crystal	symmetry	system	method	remark	result
SiI₃CH₃(ads) → CH₃(ads) + SiI₃(ads) on ScSi(010) (Sc/Si termination, cell axes c < a < b)	-	-	rev-vdW-DF2	this method missed its lab check; it probably has a faster way to split; only an estimate, as no saddle converged; a reactant or product has no intact minimum	transition-state level on the energy profile, with the gas-phase reactant as zero -1.06 eV
B(CH₃)₃ + NH₂ → B(CH₂)(CH₃)₂ + NH₃ (abstraction, gas phase)	-	-	PW6B95-D3(BJ)//ωB97X-D3(BJ)	-	ΔHr(T = 298 K) -45.7 kJ mol⁻¹
the reaction HCHO* → CH2* + O* on Rh(111) precovered with 1.9 (Cp) per nm²	-	1.57 nm² cell	optB88-vdW//rev-vdW-DF2	the same calculation in rev-vdW-DF2 missed its lab check on clean surfaces' barriers	reaction barrier measured from the adsorbed reactant 1.08 eV; reverse activation energy relative to the separately adsorbed products 1.24 eV
Mg at the Σ13 (431)[-111] symmetric tilt grain boundary in bcc Mo	-	substituting for Mo, 3.95 solute atoms per nm²	r2SCAN + Landauer transport	this method missed its lab check on pure metals' clean boundaries; may not be converged	impurity-induced excess boundary resistance (resistance × area) 0.186 fΩ m²; AR 0.996 fΩ m²; mean probability of electron backscattering at the interface 54.1 %; Landauer conductance divided by cross-sectional area 0.5429 ×10¹⁵ S/m²
the gas-phase protolysis Co(acac)2 + HI → Co(acac)I + Hacac	-	Hacac: acetylacetone (enol), acac: acetylacetonate	r2SCAN-D4//ωB97X-D3(BJ)	the same calculation in ωB97M-V missed its lab check on transition metals' reaction enthalpies	ΔHr(T = 298 K) 16.0 kJ mol⁻¹
amorphous In-Ga oxide (In:Ga = 1:5)	-	O atom (of a hydroxyl; neighbours Ga at 1.95 Å (which has 4 O), In at 2.23 Å (6 O); H at 0.982 Å; 0.98 Å from the defect) at an O vacancy holding two H (charge +2; as one H on metal and a hydroxyl; the missing O was bonded to 1 In and 2 Ga; nearest metals Ga at 1.8 Å, Ga at 1.9 Å, In at 2.3 Å, Ga at 3.1 Å and Ga at 3.3 Å)	HSE06 on r2SCAN geometries	such values missed their lab check; a learned potential made the glass; the sign means little, as η is near 1	oxygen-17 quadrupolar coupling C_Q 5.73 MHz; EFG asymmetry parameter η 0.81
ordered Ga₀.₂₅Al₀.₇₅P	P4̄3m	chromium on the aluminum site, atomically ordered alloy	r2SCAN meta-GGA	-	μ_Cr in the PAW sphere at defect charge state q = -1 3.16 Bohr magnetons; μ_Cr in the PAW sphere at defect charge state q = -2 3.45 Bohr magnetons
β-gallium oxide	C2/m	defect pair of carbon on the oxygen site and iron on the gallium site, charge +3, spin 2, on the Ga site with 6 O at a mean 2.00 Å and the O site with 3 Ga at a mean 1.87 Å, about Cs symmetry, nucleus: O with 3 Ga at 1.93 to 2.03 Å and 1 Fe at 1.97 Å, 1.97 Å from the atom with the most spin, mean of 2 alike	DD-PBE0 on HSE06 geometries	the sign means little, as η is near 1	quadrupolar coupling constant χ of oxygen-17 -1.68 MHz
aluminum nitride (AlN)	-	manganese on the aluminum site, charge -1, spin 5/2, about C3v symmetry, nucleus: Mn with 4 N at 2.06 to 2.08 Å, part of the defect and with the most spin	HSE06 hybrid DFT	transition-metal guests' couplings missed their lab check; the orbital term is left out, and may be large	lowest-magnitude ⁵⁵Mn principal HFCC Aii -107 MHz; principal value of A(⁵⁵Mn) with the second-largest magnitude -107 MHz; largest-magnitude principal value of the ⁵⁵Mn hyperfine tensor -107 MHz; core-polarization contribution to the ⁵⁵Mn isotropic hyperfine constant -222 MHz
diamond(100)-(2×1):H, one H on each dimer atom	-	etch step (*C)2(*CH)CH + OH(g) → (*C)2(*CH)C• + H2O(g) (OH• taking H), 1.01 nm² surface cell	r2SCAN+rVV10	this method missed its lab check on barriers; no saddle was found; semilocal DFT tends to lower or remove radicals' barriers; the barrier from the intact adsorbed state is unknown	activation energy from the initial state 0.00 eV; max_(i<j) (Ej − Ei) along the reaction path, including desorption 0.35 eV
OH-terminated α-cristobalite SiO₂(101), 4.9 single SiOH/nm²	-	reaction O-H* + CrCp2 → O-Cr(C5H5)* + CpH (first ligand exchange), 1.63 nm² surface cell	r2SCAN+rVV10	-	product-state bond length of the newly formed Cr–O bond 1.89 Å
a-InGaZnO (In:Ga:Zn = 2:1:1)	-	O atom (neighbours In at 2.05 Å (which has 5 O), In at 2.12 Å (5 O), In at 2.13 Å (6 O)), defect-free quenched configuration #6, spectral broadening 1 eV, measured ZnO peak used as the energy calibration standard	r2SCAN with a full core hole	such values missed their lab check; a learned potential made the glass	O K-edge absorption onset at a cross section of 0.25 Mb 531.35 eV; O K-edge XAS centroid (528–548 eV) 538.17 eV; energy of the 1st of 4 peaks in the oxygen K-edge X-ray absorption spectrum 532.7 eV; O K-edge NEXAFS peak energy (2nd peak out of 4) 537.3 eV; photon energy at the 3rd of 4 O K-edge absorption maxima 540.3 eV; photon energy of the 4th of 4 absorption maxima at the oxygen K edge 544.6 eV
corundum (alumina)	-	defect pair of carbon on the aluminum site and an aluminum-site vacancy, charge-state-specific ground-state geometry	DD-r2SCAN	the supercell may bias an open shell's anisotropy; not checked against measurements	strain derivative of the defect formation energy, dE_f/dε, for biaxial tension in the (001) plane, q = -1, EF at the VBM -52 meV/%; dE_f/dε for uniaxial stress ∥ [100] (ε > 0 in tension, q = -1, EF = E_VBM, min. over orientations) -41 meV/%; formation energy change per unit tensile strain under [100] uniaxial stress, highest value over orientations, q = -1, EF at the valence band maximum 17 meV/%
monoclinic zirconia	P2₁/c	defect pair of germanium on the zirconium site and hafnium on the zirconium site, charge -1, spin 1/2, about C1 symmetry, nucleus: Hf with 7 O at 2.04 to 2.27 Å, part of the defect, 3.06 Å from the atom with the most spin	DD-PBE0 on HSE06 geometries	this charge is never the stable one; the isotropic part lacks core polarization	¹⁷⁷Hf isotropic hyperfine parameter a_iso 2.73 MHz; ¹⁷⁷Hf dipolar HFC A_dip (A∥ = A_iso + 2A_dip) 0.41 MHz
short-circuited W(110)/HfO₂(001)/W(110) capacitor with a polar Pca2_1 film	-	8 cation planes thick, bcc W strained to fit the film, abrupt single-domain model, polarization counted from cubic fluorite, with 1/2 O removed and 1/2 N added for each outermost cation at its top interface, polarized away from the top interface	RPBE on r2SCAN+rVV10 geometries	not checked against measurements	change in electron barrier height at the top interface relative to the stoichiometric interface -0.08 eV
diamond cubic Si	Fd-3m	Pt on Si's site next to interstitial Li, charge -1, Cs symmetry, local vibrational mode: the only one, mainly a stretch of Si-Li	HSE06 at r2SCAN's lattice	the ground state's spin is unsure	harmonic frequency calculated in the 64-atom host supercell with one k-point 540 cm^-1
amorphous In-Ga-Zn oxide (In:Ga:Zn = 1:4:1)	-	O atom (bonded to 3 Ga; 2.88 Å from the defect) at interstitial H (charge +1; as a hydroxyl; nearest metals Ga at 2.4 Å, Ga at 2.4 Å, Ga at 2.8 Å, Zn at 2.9 Å and Ga at 3.0 Å)	LAK on r2SCAN geometries	such values missed their lab check; a learned potential made the glass	oxygen-17 quadrupolar coupling C_Q 5.56 MHz
the gas-phase ligand exchange GeH2(CH3)2 + Al(CH3)3 → GeH(CH3)3 + AlH(CH3)2	-	-	ωB97X-D3(BJ)	-	length of the reacting Ge–H bond in the first reactant 1.54 Å; Mayer bond order (MBO) of the reactive Ge–H bond in the first reactant 0.95; Hirshfeld partial charge on the Ge atom of the first reactant 0.32 e; second reactant's reacting Al–C bond length 1.96 Å; BO_Mayer(Al–C) of the reacting bond in reactant 2 1.05; charge on the aluminum centre in the second reactant by Hirshfeld partitioning 0.59 e
polar orthorhombic (Pca21) ZrO2 with Ba on 3.12% of the cation sites and W on 3.12% of the cation sites	-	stress-free, one quasi-random Zr30BaWO64 cell, single domain, axis 1 the long one and 3 along the polarization as counted from fluorite	HSE06 hybrid DFT	not checked against measurements	effective thin-film piezoelectric constant d33,f, clamped in plane, along c -5.60 pm/V
bare Ru(0001)	-	C atom (bonded to H and 2 C, and to Ru of the surface; one of 4 alike) of intact adsorbed NiCp2, coverage 0.99 per nm²	PBEsol ΔSCF on r2SCAN+rVV10 geometries	its lab check passed, but had no case like this; partly dissociated, with a bond stretched by over 18%	C 1s core-level binding energy relative to EF (calibrated against one experimental peak) 284.00 eV
reaction HfH(NH2)CpCl2* → HfHCpCl2* + NH2* on Hf/N-terminated HfN(100)	-	-	harmonic transition-state theory on optB88-vdW//rev-vdW-DF2	the same calculation in rev-vdW-DF2 missed its lab check on barriers	log10 of the forward rate constant in s⁻¹ at 200 °C 4.5; log10 of the forward rate constant in s⁻¹ at 300 °C 5.9; log10 of the forward rate constant in s⁻¹ at 400 °C 6.8; log10(k_rev/s⁻¹) at 300 °C, per site at unit coverages 7.7
cadmium telluride (CdTe)	-	defect pair of a cadmium-site vacancy and the hydrogen interstitial, charge +1, Cs symmetry, local vibrational mode: the highest of 3 found about its light atoms, mainly a stretch of Te-H	r2SCAN meta-GGA	-	harmonic frequency shift on replacing the defect's hydrogen with deuterium -602.2 cm^-1; harmonic H/D frequency ratio with the defect's H replaced by D 1.408
AlAs (F-43m) with Te on 6.25% of the As sites (1.4×10²¹ cm⁻³)	-	periodic array of neutral dopants, at the undoped r2SCAN lattice, no spin-orbit coupling	LAK on r2SCAN geometries	not checked against measurements	ΔE of the lowest split CBM level (doped minus undoped) -0.286 eV; unfolded spectral weight of the lowest component of the split conduction band minimum 33 %; ΔEC on doping, 2nd-lowest sublevel of the split edge 0.012 eV; unfolding weight of the second CBM sublevel in order of increasing energy 67 %
gallium nitride (GaN)	-	iron interstitial, charge state +2, 4 unpaired electrons, free-carrier scattering neglected, directionally averaged	PBEsol (partly with r2SCAN force constants) + T-matrix and Boltzmann transport	the same calculation in r2SCAN missed its lab check on dopants that give free carriers; the defect's scattering is probably a little low; leaves out scattering by the defect's spin or reorientation	lattice contribution to the thermal conductivity at room temperature with 1 × 10¹⁷ defects per cm³ 224 W/m-K; phononic thermal conductivity at room temperature with 1 × 10¹⁸ defects per cubic centimeter 218 W/m-K; κL at room temperature with 1 × 10¹⁹ defects/cm³ 178 W/m-K; phonon thermal conductivity at room temperature and a defect density of 1 × 10²⁰ cm⁻³ 89.8 W/m-K; lattice thermal conductivity at room temperature for a defect concentration of 1 × 10²¹ cm⁻³ 33.2 W/m-K
reaction Rh(CH2CHCH)* → Rh* + CH2CHCH* on Al/Rh-terminated RhAl(110) precovered with 11.9 Al per nm²	-	surface cell area 1.01 nm²	optB88-vdW//rev-vdW-DF2	this method puts whole depositions too far uphill	ΔE of reaction with adsorbates at infinite separation -0.44 eV
zirconium nitride (ZrN)	Fm3̄m	under (111)[11̄0] shear, all other stress components relaxed	r2SCAN meta-GGA	-	stored elastic energy under 21% shear deformation 258.2 meV/atom; stored elastic energy under 24.5% shear deformation 331.5 meV/atom; stored elastic energy under 28% shear deformation 404.2 meV/atom; stored elastic energy under 31.5% shear deformation 471.5 meV/atom
an As vacancy near the interface of pseudomorphic Al0.25Ga0.75As on GaAs(001)	-	0.7 Å into the GaAs from interface 1, at a site bonded to 4 Ga	HISS	one site in one model; the same calculation in HSE06 missed its lab check	Hubbard U of the defect level, U_eff, with q = +2 as the middle charge state -0.20 eV; Hubbard U of the defect level, U_eff, with q = +1 as the middle charge state 0.95 eV; Hubbard U of the defect level, U_eff, with q = 0 as the middle charge state -0.09 eV
vanadium disilicide (VSi₂)	P6₂22	-	RPBE on rescaled r2SCAN geometries	not checked against measurements	bulk ballistic G/A along [112̄3̄] (T = 300 K) 0.448 ×10¹⁵ S/m²
cubic scandium oxide	-	defect pair of magnesium on the scandium site and the hydrogen interstitial, charge 0, C1 symmetry, local vibrational mode: the 3rd highest of 3, a bend or wag of H across its bond to O	RPBE at r2SCAN's lattice	-	vibrational frequency in the harmonic approximation 950 cm^-1
dissociation of adsorbed Si₃H₈ into SiH₃SiHSiH₃* and H* on the Ru/Si-terminated (110) surface of CsCl-type RuSi at an extra Si precoverage of 14.4 nm⁻²	-	surface cell area 0.97 nm²	harmonic transition-state theory on rev-vdW-DF2	this method missed its lab check on clean surfaces' barriers; the surface itself rearranges	log10 of the forward rate constant in s⁻¹ at 200 °C 6.4; log10 of the forward rate constant in s⁻¹ at 300 °C 7.4; log10 of the forward rate constant in s⁻¹ at 400 °C 8.1; log10(k_rev/s⁻¹) at 300 °C, per site at unit coverages 3.3; log₁₀ of the surface reaction probability per collision from the gas phase at 300 °C -4.9
host O atom near the interface of a-SiO₂ on a-InGaZnO₄ (model 2)	-	2.9 Å into the amorphous SiO2 from interface 1, total charge +1, reaction: O-H → H on another O, sought towards the channel's middle	r2SCAN + transition-state theory with a kT/h prefactor	one path at one site in one model; only one step of a longer route, starting from an intermediate; not checked against measurements	common logarithm of the forward rate coefficient in s⁻¹, with zero-point correction, at 125 °C 4.7; common logarithm of the forward rate coefficient in s⁻¹, with zero-point correction, at 400 °C 8.3; log10 kr (s⁻¹, ZPE-corrected, T = 125 °C) -10.4; log10 kr (s⁻¹, ZPE-corrected, T = 400 °C) -0.6
zinc oxide (ZnO)	-	defect pair of copper on the zinc site and an oxygen-site vacancy, charge 0, spin 1/2, about Cs symmetry, nucleus: Zn with 3 O at 2.01 Å, 3.03 Å from the atom with the most spin, mean of 2 alike	DD-PBE0 on HSE06 geometries	this charge is never the stable one	eQV_zz/h (⁶⁷Zn) 3.45 MHz; Voronoi spin population of the atom -0.003 electrons